{"formula": "HfAl2O5 glass", "case": "reaction Al-O + H2O → Al-OH + H-O of one molecule with one Al-O bond, at one 1.75 Å bond picked as typical, with the attacked Al bonded to 4 O, and the leaving O to 1 Al and 2 Hf at angles of 96° and 126° to the bond, at the transition state", "xc": "r²SCAN+rVV10", "remark": "a learned potential made the glass; other bonds change too; the attacked bond doesn't fully break", "magnitude of the imaginary frequency with all other glass atoms fixed [cm-1]": 831, "distance between the attacked Al and the leaving O [angstrom]": 1.82, "distance from the molecule-derived O to the attacked Al site [angstrom]": 1.95, "separation between the incoming molecule's O and the transferred H [angstrom]": 1.33, "distance between the leaving O and the transferred H [angstrom]": 1.15}